TiH2/GaN (000-1) metal-semiconductor junction
functional: r2SCAN with HSE06 band edges
remark: this method failed its lab check
electron Schottky barrier: 0.57 eV
hole Schottky barrier: 2.58 eV

ScNiGa2/3C-SiC (001) metal-semiconductor junction
functional: r2SCAN
interface energy: 1.85 J/m2

monolayer GaS stacked on monolayer PtSe2
functional: r2SCAN+rVV10 with HSE06 band edges
remark: this method failed a lab check: barrier for holes
valence band offset ΔEv (positive if lower in the top layer): 0.990 eV

PtGe2 (101) (Pnnm) on top of CuScS2 (11-20) (P3m1)
functional: r2SCAN+rVV10
smallest cross-interface atomic separation: 2.33 Å
interfacial dipole shift: -0.23 eV

V3B2 (201) (P4/mbm) on top of InGaP2 (112) (P-4m2) [zincblende (110)]
functional: r2SCAN+rVV10
remark: this method failed a lab check: work of separation
interface separation energy: 2.55 J/m2

CaZnF4 (001) (I41/a) on top of TlAlF4 (001) (P4/mmm)
functional: r2SCAN+rVV10
interface separation energy: 0.19 J/m2
smallest cross-interface atomic separation: 3.06 Å
interfacial dipole shift: 0.43 eV

Y5Ge3 (10-10) (P63/mcm) contact on AlInN2 (110) (Pmc21) [wurtzite (10-10)]
functional: r2SCAN+rVV10 with HSE06 band edges
remark: this method failed a lab check: a barrier's change between two metals on one substrate
electron Schottky barrier: 0.04 eV
hole Schottky barrier: 2.48 eV

WSe2 (0001) (P63/mmc)/AlGaN2 (100) (Pmc21) [wurtzite (11-20)] heterojunction
functional: r2SCAN+rVV10 with HSE06 band edges
valence band offset ΔEv (positive if lower in the substrate): 1.62 eV
conduction band offset ΔEc (positive if lower in the substrate): -1.35 eV

Cd3Co on amorphous HfO2
functional: r2SCAN with HSE06 band edges
remark: a learned potential made the glass; doubtful
hole Schottky barrier: 3.965 eV

KAlF4 (001) (P4/mbm) on top of MgTe2 (100) (Pa-3)
functional: r2SCAN+rVV10
interface separation energy: 0.12 J/m2
smallest cross-interface atomic separation: 3.65 Å
interfacial dipole shift: -0.01 eV

AlxGa1−xN (x = 0.9375)/AlxGa1−xN (x = 0.0625) heterojunction on GaN(0001)
functional: HSE06+SOC
conduction band offset ΔEc (positive if lower in the first layer): -1.152 eV
theoretical bandgap of the first layer: 4.930 eV
theoretical bandgap of the second layer: 3.346 eV

AlInAs2 (100) (P-4m2) [zincblende (110)]/AlInP2 (112) (P-4m2) [zincblende (110)] heterojunction, lattice match 4
functional: r2SCAN+rVV10
remark: not checked against measurements
valence band offset ΔEv (positive if lower in the substrate): 0.51 eV
conduction band offset ΔEc (positive if lower in the substrate): -0.16 eV

TiS/AlAs (001) metal-semiconductor junction
functional: r2SCAN
interface energy: 0.79 J/m2

NbPd3 (112) (I4/mmm) on top of ScAlN2 (010) (Pmc21) [wurtzite (10-10)]
functional: r2SCAN+rVV10
remark: this method failed a lab check: work of separation
interface separation energy: 2.89 J/m2

MoTe2 (0001) (P63/mmc) on top of NbO2 (100) (I41/a)
functional: r2SCAN+rVV10
interface separation energy: 0.35 J/m2
smallest cross-interface atomic separation: 3.26 Å
interfacial dipole shift: 0.34 eV

HfO2 (001) (P42/nmc) on top of RuS2 (100) (Pa-3)
functional: r2SCAN+rVV10
interface separation energy: 0.81 J/m2
smallest cross-interface atomic separation: 2.22 Å
interfacial dipole shift: 0.54 eV

LiGa (110) (Fd-3m) on top of Mg3P2 (110) (Ia-3)
functional: r2SCAN+rVV10
remark: this method failed a lab check: work of separation
interface separation energy: 1.18 J/m2

PtGe/β-Ga2O3 (-201) metal-semiconductor junction
functional: r2SCAN
interface energy: 1.31 J/m2

NaxAg1−xNbO3 (x = 0.5)/KNbO3 heterojunction on SrTiO3(001)
functional: a dielectric-dependent hybrid+SOC
valence band offset ΔEv (positive if lower in the second layer): 0.725 eV
theoretical bandgap of the first layer: 2.487 eV
theoretical bandgap of the second layer: 2.983 eV

Tl(0001) on Y2Si2O7(111) (thortveitite structure)
functional: r2SCAN+rVV10
equilibrium interfacial distance d0: 2.49 Å

Pd (111)/AlPO4 (10−12) interface
functional: r2SCAN+rVV10
equilibrium interfacial distance d0: 2.06 Å

Ti3SiC2 (0001) (P63/mmc) on top of LaNbO4 (110) (C2/c)
functional: r2SCAN+rVV10
remark: this method failed a lab check: work of separation
interface separation energy: 1.72 J/m2

I-43m Li3NbO4(110) on F-43m ErAuSn(110)
functional: r2SCAN+rVV10 with HSE06 band edges
remark: 4f levels left out
valence band offset ΔEv (positive if lower in the substrate): -4.53 eV
conduction band offset ΔEc (positive if lower in the substrate): 0.92 eV

PdGe/GaAs (110) metal-semiconductor junction
functional: r2SCAN with HSE06 band edges
remark: this method failed a lab check: a barrier's change between two contacts on one III–V crystal; this method failed a lab check: a barrier's change between two nitrides or other such compounds on Si or Ge
electron Schottky barrier: 0.71 eV
hole Schottky barrier: 0.51 eV

CuBr (110) (F-43m) on top of Si (110) (Fd-3m), lattice match 3
functional: r2SCAN+rVV10
interface separation work (W_sep): 1.24 J/m2
min. cross-interface atomic distance: 2.22 Å
potential step due to the interface dipole: -0.41 eV

TbPO4 (100) (I41/amd) on top of ZnAl2S4 (111) (Fd-3m)
functional: r2SCAN+rVV10
interface separation energy: 1.03 J/m2
smallest cross-interface atomic separation: 1.78 Å
interfacial dipole shift: -0.05 eV

MgO (100) (Fm-3m) on top of Ir (100) (Fm-3m)
functional: r2SCAN+rVV10
remark: this method missed its lab check
film material's bulk static relative permittivity normal to the interface: 9.38
optical dielectric constant of the film's bulk crystal along the film normal: 3.01

GeTe (11-20) (R3m) on top of Ba2SnO4 (001) (I4/mmm)
functional: r2SCAN+rVV10
interface separation energy: 0.59 J/m2
smallest cross-interface atomic separation: 1.86 Å
interfacial dipole shift: 2.84 eV

Ru(0001) on Ti-ended PbTiO3(100) (tetragonal perovskite structure)
functional: r2SCAN+rVV10
equilibrium interfacial distance d0: 2.08 Å

largely disordered AlY gate on Al2O3, interfacial oxygen 7 nm⁻²
functional: r2SCAN
remark: a learned potential made the glass; this method failed its lab check
effective workfunction Φ_eff: 3.049 eV

Mo (110) (Im-3m) contact on AlTaO4 (010) (Pbcn)
functional: r2SCAN+rVV10 with HSE06 band edges
remark: this method failed a lab check: a barrier's change between two metals on one substrate
electron Schottky barrier: 0.50 eV
hole Schottky barrier: 4.48 eV

crystalline Ta gate on HfO2
functional: r2SCAN
remark: a learned potential made the glass; this method failed its lab check
effective workfunction Φ_eff: 3.825 eV